Calculated properties

clean rutile GeO₂ (110) surface, ordered monolayer of the carboxylic acid C13H26O2 (R-COOH → RCOO* + H*, R = dodecyl, H* on a surface anion), surface density 2.8 molecules per nm², 1 in each cell
functional: optB88-vdW on rev-vdW-DF2 geometries
remark: this kind of calculation missed its lab check; sensitive to the slab's thickness; such changes were mostly too negative
work function change upon coating (vacuum level shift, no band bending): -2.59 eV

amorphous gallium-zinc oxide (1:1 Ga:Zn), H atom (of a hydroxyl; nearest O at 0.973 and 2.10 Å; its O has Ga at 1.86 Å (which has 4 O), Zn at 1.95 Å (4 O)) at interstitial H (charge +1; as a hydroxyl; nearest metals Ga at 2.4 Å, Zn at 2.6 Å, Zn at 2.9 Å, Ga at 3.2 Å and Zn at 3.2 Å)
functional: HSE06 on r2SCAN geometries
remark: such values missed their lab check, which had only other elements; a learned potential made the glass; includes a lasting rearrangement of the glass
nuclear quadrupole coupling constant C_Q of ²H: 0.272 MHz
EFG tensor asymmetry: 0.08

CuAu-ordered Ga₀.₅Al₀.₅As, cobalt incorporated on the gallium sublattice, ordered alloy
functional: r2SCAN with HSE06 band edges
remark: a further charge may be stable; this method missed its lab check
upper limit of the stable charge-state range: 0.00 e
minimum stable charge state: -1 e

zinc-blende gallium monoarsenide, osmium incorporated on the gallium sublattice, charge 0, spin 1/2, about C3v symmetry, nucleus: Ga with 4 As at 2.45 Å, 7.96 Å from the atom with the most spin, mean of 3 alike
functional: HSE06
remark: sensitive to the k-mesh
local spin population from Voronoi analysis: 0.005 electrons
s-projected spin magnetization within the atom's PAW sphere: 0.002 electrons
p contribution to the site's PAW-sphere spin magnetisation: 0.002 electrons

dissociation of adsorbed HCHO into adsorbed CH₂ and O on the Ru(0001) surface precovered with 1.9 MeCp ligands per nm², periodic surface cell of 1.59 square nanometres
functional: optB88-vdW//rev-vdW-DF2
remark: not checked against measurements
reaction energy relative to isolated adsorbed species, without coadsorbate interactions: -0.99 eV

H-terminated 4H-SiC(0001) (one H per surface Si atom), etch step (*C)3Si• + NF3(g) → (*C)3SiF + NF2(g) (the dangling bond taking F from NF3), lateral cell size: 0.98 nm²
functional: transition-state theory on rev-vdW-DF2//r2SCAN+rVV10
remark: r2SCAN+rVV10 missed its lab check on barriers; on the hexagonally stacked one of this polytype's two terraces; semilocal DFT tends to lower or remove radicals' barriers
log10 of the reaction rate per free site in s⁻¹ from the gas phase at 1 Torr and 25 °C: 4.2
log10 of the reaction rate per free site in s⁻¹ from the gas phase at 1 Torr and 250 °C: 3.6
log10 of the reaction rate per free site in s⁻¹ from the gas phase at 1 Torr and 600 °C: 3.6

o-hafnium(IV) oxide in Pca2₁, hydrogen–titanium defect pair (Hᵢ–Ti_Hf), charge +1, C1 symmetry, local vibrational mode: the 2nd highest of 3, a bend or wag of H across its bond to O
functional: RPBE at r2SCAN's lattice
vibrational frequency in the harmonic approximation: 971 1/cm

orthorhombic ZrSi₂ (zirconium disilicide) in Cmcm, random distribution of Si on the Zr sublattice, concentration 18% on the zirconium sublattice, 5.9 per 100 sites overall
functional: LDA on PBEsol geometries
remark: many defects may have changed form on relaxing; not fully relaxed
density of states at the Fermi level: 0.26 states/(eV atom)

α-cristobalite SiO₂(101) with a single-silanol density of 4.9 nm⁻², band of the antisymmetric Hf-Cl stretch of Cl bonded to Hf (one mode per cell) at the reacting site after the step Y-O-H* + HfCl4 → Y-O-HfCl3* + HCl (earlier: YCp3 binds at O-H and loses Cp as CpH, then H2O replaces the grafted group's Cp with OH, releasing CpH (twice)), slab model with a cell area of 1.6 nm²
functional: PBEsol
remark: not checked against measurements; another conformer than in r2SCAN+rVV10; one OH had gained or lost an atom beforehand, which the equation doesn't show; the product may have lower forms; less sure, as it couples to atoms that were held
IR intensity per cell with the field normal to the surface: 4.2 km/mol

Ir–hfac bond cleavage on Ir(100) (Ir(hfac)(CO)* → Ir(CO)* + hfac*), hfac: hexafluoroacetylacetonate
functional: rev-vdW-DF2
remark: this method puts whole depositions too far uphill; a bond is so stretched that an adsorbate may be little more than its pieces
reaction energy relative to isolated adsorbed species, without coadsorbate interactions: -0.08 eV

PH₃ on clean monoclinic WO₃(001), coverage 0.92 × 10¹⁴ cm⁻², molecular state
functional: rev-vdW-DF2//r2SCAN+rVV10
remark: not checked against measurements
adsorption energy, defined as E(adsorbate/surface) − E(surface) − E(free adsorbate): -0.78 eV

interstitial Rh in amorphous Na₂Si₂O₅, 0 charge state, average over supercells
functional: r2SCAN
remark: not checked against measurements; a learned potential made the glass
Em (10 Å, from lowest-energy site): 1.63 eV

Langmuir–Hinshelwood step cyclo[CH(O)CHCHCHCH](a) + O(a) → cyclo[CCHCH(O)CHCH](a) + OH(a) over Rh(100)
functional: rev-vdW-DF2
remark: this method missed its lab check
barrier height from the separately adsorbed reactants: 1.43 eV

monoclinic zirconium(IV) oxide in P2₁/c, magnesium–germanium defect pair (Mg_Zr–Ge_Zr), charge -2, atom: Ge with 6 O at 1.83 to 2.18 Å, part of the defect
functional: r2SCAN ΔSCF
remark: such values missed their lab check
Ge 2p core-level shift with respect to Ge_Zr in the 0 charge state: -0.40 eV
initial-state component of the Ge 2p XPS chemical shift, referenced to germanium substituting for zirconium in the 0 charge state: -0.42 eV
final-state screening term in ΔEB(Ge 2p) relative to Ge_Zr(q = 0): 0.02 eV

nitrided SiO2 on 4H-SiC(11-20), interstitial H (charge +1; 3.3 Å into the 4H-SiC from the interface; nearest its centre are H at 0.0 Å, C at 1.1 Å and Si at 1.8 Å) in a stack
functional: PBEsol on HSE06 geometries
remark: atoms' shifts narrowly missed their lab check; one small model of the interface
defect-induced ΔEB(C 1s) (initial state, one atom 3.2 Å from the defect center, lower of 2 distinct values there): 0.52 eV
defect-induced C 1s core-level binding energy shift (initial-state approximation, single atom at 3.2 Å from the defect centre, higher-valued of 2 groups there): 0.59 eV
initial-state C 1s XPS shift produced by the defect at a single atomic site 3.3 Å from its center: 0.41 eV

Mg_2 cluster on a 1T-SnS₂ monolayer, lowest-energy structure found, surface reactions included
functional: r2SCAN+rVV10
remark: this method missed its lab check; it reacts with the surface, and a lower structure may well be missing
binding energy per atom relative to isolated adatoms (positive = bound): 0.19 eV
formation energy per atom relative to the bulk metal: -0.73 eV
average energy per atom needed to remove all atoms of the cluster from the surface to vacuum as free atoms: 2.55 eV

α-Ga₂O₃ (R-3c) doped with Mo on 1.56% of the Ga sites (6.5×10²⁰ cm⁻³), without spin-orbit coupling, periodic arrangement of neutral dopant atoms, undoped bulk r2SCAN cell dimensions
functional: TASK on r2SCAN geometries
remark: not checked against measurements
computed mean energy of the in-gap dopant band (majority spin, VBM = 0): 2.94 eV
computed low-energy edge of the spin-majority impurity band (IB) in the forbidden gap, measured from the VB top: 2.91 eV
computed highest energy of the dopant-induced gap band in the majority spin channel with respect to the VBM: 3.01 eV
filling fraction of the dopant-induced majority-spin band in the gap: 100 %
projection of the spin-up (majority) in-gap impurity band onto the Mo atom: 79 %
projection of the spin-up (majority) in-gap impurity band onto the atoms adjacent to Mo: 13 %

breakup of surface-bound SiClI₂ into an adsorbed SiClI fragment and one iodine adatom on the scandium/silicon-terminated (010) face of ScSi (c the shortest axis, b the longest)
functional: rev-vdW-DF2
remark: further bonds break past the saddle
length of the breaking Si-I bond in the transition state: 3.19 Å
rigid-slab imaginary frequency at the first-order saddle point, given as a positive number: 12 1/cm
total net Bader charge of the adsorbed species in the TS geometry: -1.26 e
zero-point vibrational energy correction to the forward reaction barrier: 0.00 eV

reaction Al(N(CH3)2)3* → Al(N(CH3)2)2* + N(CH3)2* on Al-terminated θ-CuAl2(001) precovered with 2.2 acac per nm², 1.83 nm² cell, acac: acetylacetonate
functional: harmonic transition-state theory on rev-vdW-DF2
remark: this method missed its lab check on clean surfaces' barriers; the surface itself rearranges; the layer rearranges into a higher form than its reference, and a lower one may exist; the layer has a lower arrangement that the search missed; may be too fast, as any rise to the separated fragments isn't counted
log10 k_fwd (s⁻¹) at 200 °C: -3.4
log10 k_fwd (s⁻¹) at 300 °C: -0.5
log10 k_fwd (s⁻¹) at 400 °C: 1.5

gas-phase dissociative electron attachment e⁻ + PtCp(OH) → PtCp⁻ + OH
functional: CCSD(T)//ωB97X-D3(BJ)
remark: not checked against measurements
0 K thermochemical threshold energy: 2.39 eV

wurtzite aluminium nitride, iron incorporated on the aluminum sublattice, total spin moment of 4 μB in the +1 charge state and 5 μB in the 0 charge state
functional: DD-r2SCAN
remark: such barriers missed their lab check, and real ones can be far lower
Marcus-theory energy barrier to hole capture, initial charge 0: 0.00 eV

tetragonal P42/nmc HfO₂ with Na substituting 6.25% of the cation sites and charge-compensating vacancies on 4.69% of the O sites, cell and ions relaxed to zero stress, single Hf₃₀Na₂O₆₁ SQS cell
functional: LDA
remark: the same calculation in r2SCAN+rVV10 missed its lab check; the tetragonal cell is distorted, and is tetragonal only on average
one third of the trace of the static dielectric tensor at fixed strain: 26.0
smallest principal component of the clamped static dielectric tensor: 22.8
ε2^S (static, ε1^S ≤ ε2^S ≤ ε3^S, principal values): 23.2
maximum principal value of the clamped static dielectric tensor (constant strain): 32.1

AlI₃* → AlI₂* + I* step on Al-terminated Al₃Ta(110) at a CH₃O precoverage of 8.6 nm⁻², periodic surface cell of 1.4 square nanometres
functional: harmonic transition-state theory on rev-vdW-DF2
remark: this method missed its lab check on clean surfaces' barriers; an adsorbed state may be short-lived; the layer has a lower arrangement that the search missed; the surface itself rearranges; only an estimate, as no saddle converged; may be too fast, as any rise to the separated fragments isn't counted
log10 k_fwd (s⁻¹) at 200 °C: 3.8
log10 k_fwd (s⁻¹) at 300 °C: 5.3
log10 k_fwd (s⁻¹) at 400 °C: 6.4

anatase TiO₂ co-doped with 3 V and 1 Li on Ti sites per 16 formula units, lowest-energy configuration found, zero stress, space group P1
functional: r2SCAN+rVV10
remark: not checked against measurements
effective CN of V atoms: 4.4
maximum vanadium offset with respect to its site in the ideal structure: 0.30 Å
mean bond distance around Li: 2.037 Å
minimum Li bond distance d_min: 1.945 Å
effective CN of Li atoms: 5.3
maximum lithium offset with respect to its site in the ideal structure: 0.05 Å

free-standing (101)-oriented anatase TiO₂ film (I41/amd, 6 cation layers thick), 2×1 cell, bare, 1 Be_Ti + 1 V_O per 39 Å² cell, dopants in the second cation layer
functional: one-shot HSE06 on r2SCAN+rVV10 orbitals and geometries
remark: not checked against measurements; the k-mesh can miss a band edge
ionisation potential of the dopant-side surface: 8.66 eV
VBM depth below the far-side vacuum level: 8.08 eV

A-type lanthanum sesquioxide, fluorine–aluminum defect pair (F_O–Al_La), charge 0, spin 1/2, on the O site with 6 La at a mean 2.73 Å, about C1 symmetry, nucleus: La with 7 O at 2.33 to 2.87 Å, 3.7 Å from the atom with the most spin
functional: PBEsol on HSE06 geometries
remark: the cell is far too small for this state; the isotropic part lacks core polarization
A_iso(¹³⁹La): 40.4 MHz
¹³⁹La dipolar hyperfine term A_dip (A∥ = A_iso + 2A_dip): 5.79 MHz

cubic Ni₃Al (trinickel aluminide) in Pm3̄m, interstitial phosphorus diffusion, kick-out path with P replacing Ni, in 1 bar P2, treated as a dilute solid solution with no compound precipitation
functional: PBEsol + harmonic transition-state theory on rescaled r2SCAN geometries and vibrations
remark: not checked against measurements; run without spin, though r2SCAN would give the crystal moments; beyond the dilute limit, so only a formal value
base-10 logarithm of the permeability in atoms per meter per second at 100 °C: 6.3
base-10 logarithm of the permeability in atoms per meter per second at 400 °C: 11.4
base-10 logarithm of the permeability in atoms per meter per second at 800 °C: 13.8

rock-salt magnesium monoxide, nitrogen incorporated on the oxygen sublattice, total spin moment of 0 μB in the +3 charge state and 1 μB in the +2 charge state
functional: HISS
remark: it has rearranged away from the named sites; a lower electronic state was found; one charge is never the lowest (negative U); such values missed their lab check
vertical emission energy for radiative capture of an electron by the defect in charge state +3: 1.92 eV
vertical valence-band-to-defect transition energy, initial charge +3: 5.89 eV

gas-phase proton-transfer reaction Ti(NH₂)₃Br + NH₃ → Ti(NH₂)₄ + HBr
functional: ωB97M-V//ωB97X-D3(BJ)
remark: this method missed its lab check on transition metals' reaction enthalpies
heat of reaction ΔH at 298 K: 100.0 kJ mol⁻¹
Gibbs free energy change for the reaction at 100 °C and 1 bar: 98.1 kJ mol⁻¹
Gibbs free energy change for the reaction at 200 °C and 1 bar: 97.2 kJ mol⁻¹
Gibbs free energy change for the reaction at 300 °C and 1 bar: 96.0 kJ mol⁻¹
Gibbs free energy change for the reaction at 400 °C and 1 bar: 94.6 kJ mol⁻¹

gaseous Ru(acac)(cod), name: (acetylacetonato)(1,5-cyclooctadiene)ruthenium
functional: G0W0@ωB97X-D3(BJ)//ωB97X-D3(BJ)
remark: not checked against measurements
ionisation energy of occupied level 13, counted from the highest, degenerate levels grouped: 10.9 eV
ionisation energy of occupied level 14, counted from the highest, degenerate levels grouped: 10.9 eV
ionisation energy of occupied level 15, counted from the highest, degenerate levels grouped: 11.2 eV
ionisation energy of occupied level 16, counted from the highest, degenerate levels grouped: 12.0 eV
ionisation energy of occupied level 17, counted from the highest, degenerate levels grouped: 12.2 eV
ionisation energy of occupied level 18, counted from the highest, degenerate levels grouped: 12.3 eV

aqueous [Sc(C10H12N2O8)(H2O)]⁻, pentagonal bipyramidal, singlet, ligand bound by 2 amine N and 4 carboxyl O; ligand, in any protonation state: ethylenediaminetetraacetate
functional: ωB97M-V/SMD//B3LYP-D4 with 12 explicit outer waters
remark: a structure keeps a stray imaginary mode
combined IAO charge of all outer-sphere H2O molecules: -0.21 e

gaseous AlMe3(py), name: trimethyl(pyridine)aluminium
functional: binary-encounter-Bethe (BEB) theory on G0W0 levels//ωB97X-D3(BJ)
remark: not checked against measurements
position of the maximum in the electron ionisation cross-section: 70 eV